Simulation summary

[CCSD(T)//ωB97X-D3(BJ)] the gas-phase dissociation LaCl2(OtBu) → LaCl2 + OtBu (remark: not checked against measurements): 0 K bond dissociation energy = 5.23 eV
[PBE0-D3(BJ)//ωB97X-D3(BJ)] gas-phase dissociation InCl2(hmds) → InCl(hmds) + Cl, hmds: bis(trimethylsilyl)amido (remark: not checked against measurements): 0 K bond dissociation energy = 3.83 eV